DFT results

Crystal & Symmetry & System & Functional & Remark & Result \\
\hline
clean Rh(111) surface & - & Ti atom (in Cl2Ti; bonded to 2 Cl, and to 4 Rh of the surface) of the adsorbed product of the step TiCl3* → TiCl2* + Cl* (earlier: TiCl4 dissociates at its bond to Cl), coverage 1.01 per nm² & PBEsol ΔSCF on r2SCAN+rVV10 geometries & its lab check passed, but had no case like this; its calibration, in a metal, may not carry over; the product may have lower forms; less sure for a transition metal in a compound & binding energy of the Ti 2p3/2 photoemission line (zero at the Fermi level, calibrated using one measured line) 454.47 eV \\
cubic Al$_2$MgO$_4$(311) & Fd$\bar{3}$m, No. 227 & spinel structure, 14.6 Å slab, relaxed in the 1×1 cell, a cut that shares one atomic plane's atoms between the two sides, with O outermost on both sides, on one of the slab's two faces, for the outermost O atom & DFT (r2SCAN) & may depend on the slab's thickness & outward displacement from the bulk site, higher of its 2 distinct values 0.17 Å; lateral relaxation from the bulk lattice site (higher of 2 distinct values) 0.77 Å; Bader charge -1.63 e \\
cubic BN & - & H interstitial, net spin 1 μB at charge 0 and 0 μB at charge -1, in a metastable form at charge 0 & DFT (r2SCAN) & - & mass-weighted displacement ΔQ between charge states 0 and -1 1.33 amu^½ Å; peak atomic displacement for the 0/-1 charge-state pair 0.37 Å \\
C & Fd-3m & As on C's site next to interstitial C, charge +2, C1 but nearly Cs symmetry & DFT (r2SCAN) & - & minimum C-C bond distance at the defect site 1.299 Å; net integrated spin magnetization 1 μB \\